Computed values

NiPtTa₂Si₂ in P2₁/m, No. 11 by DFT (PBEsol) -> first-shell ⟨d⟩ at the Ta site 2.846 Å
Ta₂LiNaO₆ in R3, No. 146 by DFT (PBEsol) (remark: doubtful: the result may have an error that comes from the set-up or the analysis) -> first-shell ⟨d⟩ at the Ta site 1.971 Å
Ta₃SnCGe₃ in Cm, No. 8 by r2SCAN meta-GGA -> first-shell ⟨d⟩ at the Ta site 2.233 Å